Task: estimate the CHGNet 0.3.0 (machine-learned potential) result for CsSn2Br5 [I4/mcm] (+3% uniaxial strain along [110], other dimensions held).
Answer: E(ε) − E(0) 1.057 meV/atom and uniaxial stress (tension positive) 0.300 GPa

Task: estimate the PET-OMat-S (machine-learned potential) result for A15 Ta₃Au [No. 223] ((111) in-plane biaxial strain of -1%).
Answer: E(ε) − E(0) 1.361 meV/atom and half-trace of the in-plane stress tensor (compression negative) -1.255 GPa

Task: estimate the MACE-MPA-0 (machine-learned potential) result for URhIn [P-62m] (+1% biaxial strain in the (0001) plane).
Answer: E(ε) − E(0) 0.967 meV/atom and half-trace of the in-plane stress tensor (compression negative) 0.717 GPa

Task: estimate the non-SCC DFTB (tight binding) result for SiO2 [P6322] (-3% uniaxial strain along [1-100]).
Answer: E(ε) − E(0) 3.109 meV/atom and uniaxial stress (tension positive) -2.283 GPa

Task: estimate the r²SCAN+D3(BJ)-ATM result for Rb₂TeSeS₄ [No. 1] (uniaxially strained by +2.4% along [001], zero transverse strain).
Answer: E(ε) − E(0) 1.247 meV/atom and uniaxial stress (tension positive) 0.528 GPa

Q: What does PET-OMat-S (machine-learned potential) give for Ga₆NP₅ [No. 156] ((0001) in-plane biaxial strain of -1%)?
A: The E(ε) − E(0) is 2.247 meV/atom and the half-trace of the in-plane stress tensor (compression negative) is -1.886 GPa.

Q: What does DFT (PBEsol) give for vacancy-ordered double perovskite Cs2TeBr6 [Fm-3m] (+1.5% uniaxial strain along [001], other dimensions held)?
A: The E(ε) − E(0) is 0.309 meV/atom and the uniaxial stress (tension positive) is 0.250 GPa.

Task: estimate the DFT (r2SCAN) result for AuIn2 [Fm-3m] (-1.5% biaxial strain in the (110) plane) (remark: doubtful).
Answer: E(ε) − E(0) 1.459 meV/atom

Task: estimate the TM result for UFe₂Si₂ [No. 139] ((001) in-plane biaxial strain of +0.75%) (remark: doubtful).
Answer: E(ε) − E(0) 0.198 meV/atom and half-trace of the in-plane stress tensor (compression negative) 1.013 GPa

Q: What does PET-MAD-S 1.6 (machine-learned potential) give for LiO3 [Imm2] (+1.2% shear strain between [010] and [100])?
A: The E(ε) − E(0) is 0.099 meV/atom and the τ is 0.295 GPa.

Task: estimate the GFN1-xTB (tight binding) result for PbTe [No. 194] (uniaxially strained by +2% along [0001], zero transverse strain).
Answer: E(ε) − E(0) 5.332 meV/atom and uniaxial stress (tension positive) 2.863 GPa

Q: What does DFT (PBEsol) give for Mo₃RuCN [No. 44] (-1% strain applied along the [100] axis)?
A: The E(ε) − E(0) is 2.079 meV/atom and the uniaxial stress (tension positive) is -5.399 GPa.

Q: What does MEAM (force field) give for A15 V₃Co (under biaxial strain of +2% in the (110) plane, other dimensions fixed)?
A: The E(ε) − E(0) is 11.42 meV/atom and the half-trace of the in-plane stress tensor (compression negative) is 6.806 GPa.

Task: estimate the PET-OMat-S (machine-learned potential) result for Cs₂MnF₅ [No. 123] ((001) in-plane biaxial strain of +1%) (remark: not the ground state).
Answer: E(ε) − E(0) 0.462 meV/atom and half-trace of the in-plane stress tensor (compression negative) 0.319 GPa

Task: estimate the PET-OMAD-S (machine-learned potential) result for wurtzite GaAs [No. 186] ((11-20) in-plane biaxial strain of -3%).
Answer: E(ε) − E(0) 16.67 meV/atom and half-trace of the in-plane stress tensor (compression negative) -3.948 GPa

Q: What does DFT (r2SCAN) give for V3Al [Pm-3n] (+1% biaxial strain in the (001) plane) (remark: doubtful)?
A: The E(ε) − E(0) is -1.752 meV/atom.

Q: What does MACE-MPA-0 (machine-learned potential) give for θ-TaN ((10-10) in-plane biaxial strain of -1.2%)?
A: The E(ε) − E(0) is 7.393 meV/atom and the half-trace of the in-plane stress tensor (compression negative) is -9.338 GPa.

Task: estimate the Stillinger-Weber (force field) result for Cd₅Hg₂STe₆ [No. 8] ((001) in-plane biaxial strain of -1.2%).
Answer: E(ε) − E(0) 2.104 meV/atom and half-trace of the in-plane stress tensor (compression negative) -0.872 GPa

Task: estimate the DFT (PBEsol) result for Pb₄SnSe₂Te₃ [No. 166] ((0001) in-plane biaxial strain of +0.75%).
Answer: E(ε) − E(0) 0.688 meV/atom and half-trace of the in-plane stress tensor (compression negative) 0.489 GPa

Task: estimate the MACE-MPA-0 (machine-learned potential) result for β-PbO2 [P42/mnm] (-0.5% biaxial strain in the (110) plane).
Answer: E(ε) − E(0) 0.685 meV/atom and half-trace of the in-plane stress tensor (compression negative) -1.506 GPa

Task: estimate the PET-OMAD-S (machine-learned potential) result for Y₃PSb₂ [No. 164] (under biaxial strain of +1.5% in the (0001) plane, other dimensions fixed).
Answer: E(ε) − E(0) 5.636 meV/atom and half-trace of the in-plane stress tensor (compression negative) 2.237 GPa

Q: What does SevenNet-l3i5+D3(BJ) (machine-learned potential) give for Cu₂ZnGeS₂Te₂ [No. 5] ((001) in-plane biaxial strain of +1.2%)?
A: The E(ε) − E(0) is 1.563 meV/atom and the half-trace of the in-plane stress tensor (compression negative) is 0.928 GPa.

Task: estimate the DFT (PBEsol) result for Cu₄Ni₂SiGeO₁₀ [No. 8] (+1.5% strain applied along the [001] axis) (remark: doubtful).
Answer: E(ε) − E(0) 1.420 meV/atom and uniaxial stress (tension positive) 2.603 GPa

Q: What does DFT (r2SCAN) give for SrAg2AuGa4 [I4/mmm] (+3.6% uniaxial strain along [001]) (remark: doubtful)?
A: The E(ε) − E(0) is 2.861 meV/atom.